When the (100) surface of TaRh2Al in I4/mmm (8.1 Å film) is calculated with PBEsol, the surface energy γ is 2.53 J/m^2.
When Mg2ZnHgSe4 in Cm is calculated with r²SCAN, the B_0 is 53 GPa.
We ran PBEsol on Si_Al in Rb2LiAlF6 in P-3m1, no. 164 (1 out of 6) (remark: doubtful) and found that its total magnetization of the cell is 0.101 μ_B and its largest local magnetic moment (spin contribution) is 0.002 μ_B.
We ran MACE-MPA-0 (machine-learned potential) on Au3Al3SeS5 in Cm, no. 8 and found that its v_t (polycrystal) is 2.101 km/s and its Debye characteristic temperature from elastic data is 257.0 K.
When a nanosheet of HfZrS3Se in C2/m, no. 12 (5-layer-thick film) is calculated with rVV10, the ionization potential (IP) is 6.15 eV.
When SnSiGe2Se8 in C2, no. 5 is calculated with PBEsol, the electron effective mass is 0.27 m_e.
When AlS (aluminum monosulfide) in Fm-3m, no. 225 is calculated with LDA, the V/N is 16.5 Å^3/atom.
When an ordered Mg0.8Cd0.2Te(11-20) slab in R3m, no. 160 (d_slab = 4.6 Å) is calculated with HSE06, the CBM depth below vacuum is 2.89 eV.
We ran PBEsol on neutral H_i in Na2Nb2Se3S in P3m1, no. 156 (supercell size: 32 atoms, reference: pure elements) and found that its formation enthalpy is 0.46 eV.
We ran PET-OMat-S (machine-learned potential) on the (001) surface of CaSnF6 in Fm-3m (4.2 Å film) and found that its surface energy γ is 0.33 J/m^2.
We ran HSE06 on neutral V_O in BaIrPtO6 in P312, no. 149 (cell size N_atoms = 27) and found that its calculated widest gap in the density of states around E_F is 0.892 eV, its calculated occupied-unoccupied gap is 0.892 eV, its total magnetization of the cell is 5 μ_B and its largest local magnetic moment (spin contribution) is 1.437 μ_B.
When the (001) surface of LaTiO3 in C2/m (11.7 Å film) is calculated with MACE-MPA-0 (machine-learned potential), the surface energy γ is 0.89 J/m^2.